formula, symmetry, functional, remark, result
AgAuY, Cmcm, vdW-DF3-opt2, -, mean atomic volume 21.2 Å³ per atom
CrTe2, Pa-3, DFT-r2SCAN, -, density of states within about 0.4 eV of the Fermi energy 0.674 states/eV per atom; near-E_F spin polarization 6.17 %; Γ-point frequency of the computational cell's topmost phonon branch 208.0 cm^-1; maximum site-projected spin moment 3.458 μ_B
AlSc2Na3Sb3H3, R3, DFT-PBEsol, doubtful: the cell is unstable against strain in DFT, C11 56.05 GPa; C12 61.04 GPa; C13 15.92 GPa; C33 59.40 GPa; C44 9.37 GPa
Al2Mn2Ge, P-3m1, DFT-PBEsol, without LO-TO splitting, highest-frequency Γ mode without LO–TO splitting 388 cm^-1
Cu3Ir2Pt, P-6m2, DFT-PBEsol, without LO-TO splitting, highest-frequency Γ mode without LO–TO splitting 242 cm^-1
Al3V2Nb, C2/m, DFT-PBEsol, -, mean atomic volume 14.7 Å³ per atom
NbTaZr2O8F2, P2, DFT-r2SCAN, -, mean atomic volume 13.3 Å³ per atom
CuLaOSe, P4/nmm, MS0, -, ΔH_f -2.14 eV per atom